MACE-MPA-0 (machine-learned potential) gives YZr$_{8}$ (P6/mmm) an average volume per atom of 23.8 Å3/atom.

DFT (PBEsol) gives V$_{2}$CoNiSi$_{2}$ (P$\bar{4}$m2) (+1% biaxial strain in the (001) plane) an average volume per atom of 13.3 Å3/atom.